transition-state theory on r2SCAN+rVV10 predicts that the reaction Mo(NMe2)4 → Mo(NMe2)3* + NMe2* (Mo(NMe2)4 = tetrakis(dimethylamido)molybdenum) on bare W(110) slab (1.13 nm² slab cell, gas phase at 10 Pa) (remark: this method missed its lab check on sticking probabilities; a higher saddle may lie on the way; a lower, reacted state exists; other bonds change too; the adsorbed molecule has a nearly broken bond) has an activation energy of the reaction from the adsorbed state, from the local Arrhenius slope at 250 °C of 0.05 eV, a log₁₀ of the Arrhenius prefactor for the surface reaction starting from the adsorbed state, in s⁻¹, at 250 °C of 13.0 and a log10 of the forward rate constant from the adsorbed state (s⁻¹) at 250 °C of 12.5.
transition-state theory on ωB97M-V//r2SCAN+rVV10 predicts that the reaction O-H* + MoO2Cl2 → O-MoO2Cl* + HCl at a full inhibitor layer of butylphosphonic acid (bound by BuPO3H2 + OH* → PC4H10O3* + H2O; 3.4 per nm²), less one molecule per cell, on amorphous MoO₃ slab with a surface OH density of 4.1 per nm², modeling the native oxide on molybdenum (1.46 nm² slab cell, gas phase at 10 Pa) (remark: not checked against measurements; from a constrained structure, not a true saddle; one patch of a glass that a learned potential made; the products lie above the transition state; the reference layer relaxed to a lower form; with estimated vibrations) has an activation energy of the reaction from the adsorbed state, from the local Arrhenius slope at 400 °C of 0.78 eV, a log10 of the forward rate constant from the adsorbed state (s⁻¹) at 400 °C of 7.4 and a log10 of the reactive sticking probability at 400 °C of -5.3.
transition-state theory on rev-vdW-DF2//r2SCAN+rVV10 predicts that the reaction C4H10O3P* + H2O → BuPO3H2 + OH* at a full inhibitor layer of butylphosphonic acid (bound by BuPO3H2 + OH* → PC4H10O3* + H2O; 3.3 per nm²) on amorphous HfO₂ with 6.7 OH/nm² (1.19 nm² slab cell, gas phase at 10 Pa) (remark: r2SCAN+rVV10 missed its lab check on layers' densities and losses; includes a rearrangement of the surface; one patch of a glass that a learned potential made; the saddle may be that of another motion) has an activation energy of the reaction from the adsorbed state, from the local Arrhenius slope at 250 °C of 0.87 eV and a log10 of the forward rate constant from the adsorbed state (s⁻¹) at 250 °C of 5.6.
transition-state theory on HSE06-D3(BJ)//r2SCAN+rVV10 gives the reaction [C4H9S]* + Ru(tmm)(CO)3 → [C4H9S]Ru(tmm)(CO)2* + CO (Ru(tmm)(CO)3 = tricarbonyl(trimethylenemethane)ruthenium) at a full inhibitor layer of butanethiol (bound by BuSH + OH* → C4H9S* + H2O; 5.2 per nm²) on amorphous InGaZnO₄ with 6.9 OH/nm² (1.16 nm² slab cell, gas phase at 10 Pa) (remark: not checked against measurements; a higher saddle may lie on the way; from a constrained structure, not a true saddle; one patch of a glass that a learned potential made; the slab has a lower form; with estimated vibrations) an activation energy of the reaction from the adsorbed state, from the local Arrhenius slope at 250 °C of 3.17 eV, a log10 of the forward rate constant from the adsorbed state (s⁻¹) at 250 °C of -17.7, a log10 of the rate constant of the reverse reaction in s⁻¹ at 250 °C of 11.4 and a log10 of the reactive sticking probability at 250 °C of -31.2.
transition-state theory on r2SCAN+rVV10 predicts that the reaction O-H* + HfCl4 → O-HfCl3* + HCl at a full inhibitor layer of (dimethylamino)trimethylsilane (bound by SiMe3(NMe2) + H* → SiC3H9* + C2H7N; 2.8 per nm²), less one molecule per cell, on amorphous SiO₂ with 4.1 OH/nm² (1.45 nm² slab cell, gas phase at 10 Pa) (remark: not checked against measurements; one patch of a glass that a learned potential made; the slab has a lower form; with estimated vibrations) has an activation energy of the reaction from the adsorbed state, from the local Arrhenius slope at 250 °C of 0.68 eV, a log₁₀ of the Arrhenius prefactor for the surface reaction starting from the adsorbed state, in s⁻¹, at 250 °C of 13.1, a log10 of the forward rate constant from the adsorbed state (s⁻¹) at 250 °C of 6.6, a log10 of the rate constant of the reverse reaction in s⁻¹ at 250 °C of 10.8, an Arrhenius activation energy for desorption of the gaseous product at 250 °C of 0.41 eV and a log10(A_des / s⁻¹) for the gaseous product at 250 °C of 15.6.
transition-state theory on rev-vdW-DF2//r2SCAN+rVV10 gives the reaction MoCl5 → MoCl4* + Cl* at a full inhibitor layer of trimethoxy(phenyl)silane (bound by SiPh(OMe)3 → SiC8H11O2* + CH3O*; 1.1 per nm²), less one molecule per cell, on bare (100) face of TiN (1.78 nm² slab cell, gas phase at 10 Pa) (remark: not checked against measurements; with estimated vibrations) an activation energy of the reaction from the adsorbed state, from the local Arrhenius slope at 400 °C of 0.84 eV, a log10 of the forward rate constant from the adsorbed state (s⁻¹) at 400 °C of 6.9, a log10 of the rate constant of the reverse reaction in s⁻¹ at 400 °C of 5.0 and a log10 of the forward rate per site in s⁻¹ at 400 °C, ignoring the reverse reaction of 4.1.
transition-state theory on r2SCAN+rVV10 predicts that the reaction MoCl5 → MoCl4* + Cl* at a full inhibitor layer of pinacolborane (bound by HBpin → BC6H12O2* + ½ H2; 2.6 per nm²) on bare Mo(110) (1.54 nm² cell, gas at 10 Pa) (remark: not checked against measurements; an unconfirmed saddle; each molecule is taken to wait as the bound ion; the adsorbed precursor is ionized, so this holds only at about one per cell; with estimated vibrations) has an activation energy of the reaction from the adsorbed state, from the local Arrhenius slope at 400 °C of 1.55 eV, a log₁₀ of the Arrhenius prefactor for the surface reaction starting from the adsorbed state, in s⁻¹, at 400 °C of 12.0, a log10 of the forward rate constant from the adsorbed state (s⁻¹) at 400 °C of 0.4 and a log10 of the forward rate per site in s⁻¹ at 400 °C, ignoring the reverse reaction of 0.4.
transition-state theory on HSE06-D3(BJ)//r2SCAN+rVV10 gives the reaction O-H* + HfCl4 → O-HfCl3* + HCl on amorphous TiO₂ with 4.1 OH/nm² (1.46 nm² slab cell, gas phase at 10 Pa) (remark: r2SCAN+rVV10 missed its lab check on sticking probabilities; one patch of a glass that a learned potential made; with estimated vibrations) an activation energy of the reaction from the adsorbed state, from the local Arrhenius slope at 250 °C of 0.55 eV, a log10 of the forward rate constant from the adsorbed state (s⁻¹) at 250 °C of 7.7, a log10 of the rate constant of the reverse reaction in s⁻¹ at 250 °C of 11.0 and a log10 of the reactive sticking probability at 250 °C of 0.0.
transition-state theory on optB88-vdW//r2SCAN+rVV10 predicts that the reaction RuCpEt(CO)2 → Ru(C5H5)Et(CO)* + CO* (RuCpEt(CO)2 = dicarbonyl(cyclopentadienyl)(ethyl)ruthenium) at a full inhibitor layer of (dimethylamino)trimethylsilane (bound by SiMe3(NMe2) → SiC5H14N* + ½ H2; 1.9 per nm²), less one molecule per cell, on bare Ru(0001) slab (1.57 nm² slab cell, gas phase at 10 Pa) (remark: not checked against measurements; with estimated vibrations) has an activation energy of the reaction from the adsorbed state, from the local Arrhenius slope at 250 °C of 0.52 eV, a log10 of the forward rate constant from the adsorbed state (s⁻¹) at 250 °C of 8.0, a log10 of the rate constant of the reverse reaction in s⁻¹ at 250 °C of 6.3 and a log10 of the forward rate per site in s⁻¹ at 250 °C, ignoring the reverse reaction of 4.2.
transition-state theory on ωB97M-V//r2SCAN+rVV10 gives the reaction N-H* + IiPr → N* and (IiPr·H)* (IiPr = 1,3-diisopropylimidazol-2-ylidene) on a-Si₃N₄ with 4.3 NH₂/nm² and 4.3 NH/nm² (2.33 nm² slab cell, gas phase at 10 Pa) (remark: r2SCAN+rVV10 missed its lab check on sticking probabilities; its edge-sharing tetrahedra may be unusually reactive; one patch of a glass that a learned potential made; the slab has a lower form) an activation energy of the reaction from the adsorbed state, from the local Arrhenius slope at 250 °C of 0.51 eV, a log10 of the forward rate constant from the adsorbed state (s⁻¹) at 250 °C of 7.4, a log10 of the rate constant of the reverse reaction in s⁻¹ at 250 °C of 11.3 and a log10 of the forward rate per site in s⁻¹ at 250 °C, ignoring the reverse reaction of 3.9.
transition-state theory on r2SCAN+rVV10 predicts that the reaction HfCp(NMe2)3 → C11H22HfN3* + H* (by C-H scission; HfCp(NMe2)3 = (cyclopentadienyl)tris(dimethylamido)hafnium) at a full inhibitor layer of benzenethiol (bound by PhSH → C6H5S* + ½ H2; 5.4 per nm²), less one molecule per cell, on bare Cu(111) slab (1.48 nm² slab cell, gas phase at 10 Pa) (remark: not checked against measurements; a higher saddle may lie on the way; a surface atom is drawn up, over an unknown barrier; an unconfirmed saddle; with estimated vibrations) has an activation energy of the reaction from the adsorbed state, from the local Arrhenius slope at 250 °C of 2.88 eV, a log₁₀ of the Arrhenius prefactor for the surface reaction starting from the adsorbed state, in s⁻¹, at 250 °C of 12.7, a log10 of the forward rate constant from the adsorbed state (s⁻¹) at 250 °C of -15.0 and a log10 of the reactive sticking probability at 250 °C of -28.6.
transition-state theory on optB88-vdW//r2SCAN+rVV10 predicts that the reaction CHO2* + H2 → HCOOH + H* at a full inhibitor layer of HCOOH (bound by HCOOH + OH* → CHO2* + H2O; 4.5 per nm²) on amorphous Al₂O₃ with 7.2 OH/nm² (1.11 nm² slab cell, gas phase at 10 Pa) (remark: r2SCAN+rVV10 missed its lab check on layers' densities and losses; one patch of a glass that a learned potential made; the slab has a lower form) has an activation energy of the reaction from the adsorbed state, from the local Arrhenius slope at 250 °C of 1.47 eV, a log10 of the forward rate constant from the adsorbed state (s⁻¹) at 250 °C of -3.2, a log10 of the rate constant of the reverse reaction in s⁻¹ at 250 °C of 11.5, an Arrhenius activation energy for desorption of the gaseous product at 250 °C of 0.99 eV, a log10 of the desorption rate constant of the gaseous product in s⁻¹ at 250 °C of 7.5 and a log10 of the reactive sticking probability at 250 °C of -19.8.
transition-state theory on optB88-vdW//r2SCAN+rVV10 predicts that the reaction Si-H* + aniline → Si-NHPh* + H2 on hydrogen-terminated silicon (110) surface with one H atom on each topmost Si (1.25 nm² slab cell, gas phase at 10 Pa) (remark: r2SCAN+rVV10 missed its lab check on sticking probabilities; with estimated vibrations) has an activation energy of the reaction from the adsorbed state, from the local Arrhenius slope at 250 °C of 2.08 eV, a log10 of the forward rate constant from the adsorbed state (s⁻¹) at 250 °C of -8.5, a log10 of the rate constant of the reverse reaction in s⁻¹ at 250 °C of -7.9 and a log10 of the reactive sticking probability at 250 °C of -20.2.
transition-state theory on r2SCAN+rVV10 gives the reaction HfCl4 → HfCl3* + Cl* at a full inhibitor layer of aniline (bound by aniline → aniline*; 1.8 per nm²) on bare Pt(111) (1.67 nm² cell, gas at 10 Pa) (remark: not checked against measurements; from a constrained structure, not a true saddle; the top may be a constrained point on the way into the layer; with estimated vibrations) an activation energy of the reaction from the adsorbed state, from the local Arrhenius slope at 250 °C of 0.32 eV, a log₁₀ of the Arrhenius prefactor for the surface reaction starting from the adsorbed state, in s⁻¹, at 250 °C of 13.5, a log10 of the forward rate constant from the adsorbed state (s⁻¹) at 250 °C of 10.4, a log10 of the rate constant of the reverse reaction in s⁻¹ at 250 °C of 3.4 and a log10 of the forward rate per site in s⁻¹ at 250 °C, ignoring the reverse reaction of 4.1.
transition-state theory on HSE06-D3(BJ)//r2SCAN+rVV10 gives the reaction O-H* + MoCl5 → O-MoCl4* + HCl at a full inhibitor layer of aniline (bound by aniline + OH* → C6H6N* + H2O; 2.3 per nm²) on hydroxylated monoclinic ZrO2(-111), with 4.5 bridging OH per nm² (1.33 nm² cell, gas at 10 Pa) (remark: not checked against measurements; from a constrained structure, not a true saddle; with estimated vibrations) an activation energy of the reaction from the adsorbed state, from the local Arrhenius slope at 400 °C of 1.33 eV, a log10 of the forward rate constant from the adsorbed state (s⁻¹) at 400 °C of 3.1, a log10 of the rate constant of the reverse reaction in s⁻¹ at 400 °C of 10.1 and a log10 of the reactive sticking probability at 400 °C of 0.0.
transition-state theory on r2SCAN+rVV10 predicts that the reaction O-H* + Ru(tmm)(CO)3 → O-Ru(CO)3(tmm·H)* (Ru(tmm)(CO)3 = tricarbonyl(trimethylenemethane)ruthenium) at a full inhibitor layer of (dimethylamino)trimethylsilane (bound by SiMe3(NMe2) + H* → SiC3H9* + C2H7N; 2.7 per nm²) on amorphous WO₃ with 4.1 × 10¹⁴ OH/cm² (model of W native oxide) (1.46 nm² slab cell, gas phase at 10 Pa) (remark: not checked against measurements; a higher saddle may lie on the way; one patch of a glass that a learned potential made; with estimated vibrations) has an activation energy of the reaction from the adsorbed state, from the local Arrhenius slope at 250 °C of 2.79 eV, a log₁₀ of the Arrhenius prefactor for the surface reaction starting from the adsorbed state, in s⁻¹, at 250 °C of 13.0, a log10 of the forward rate constant from the adsorbed state (s⁻¹) at 250 °C of -13.8, a log10 of the rate constant of the reverse reaction in s⁻¹ at 250 °C of 12.0 and a log10 of the forward rate per site in s⁻¹ at 250 °C, ignoring the reverse reaction of -23.7.
transition-state theory on HSE06-D3(BJ)//r2SCAN+rVV10 predicts that the reaction O-H* + MoO2Cl2 → O-MoO2Cl* + HCl at a full inhibitor layer of (dimethylamino)trimethylsilane (bound by SiMe3(NMe2) + H* → SiC3H9* + C2H7N; 3.9 per nm²) on amorphous Ta₂O₅ with 4.7 OH/nm² (1.27 nm² slab cell, gas phase at 10 Pa) (remark: not checked against measurements; from a constrained structure, not a true saddle; one patch of a glass that a learned potential made; the constraint may raise the top; the slab has a lower form; the true top may be higher; with estimated vibrations) has an activation energy of the reaction from the adsorbed state, from the local Arrhenius slope at 400 °C of 2.49 eV, a log10 of the forward rate constant from the adsorbed state (s⁻¹) at 400 °C of -7.8 and a log10 of the reactive sticking probability at 400 °C of -21.3.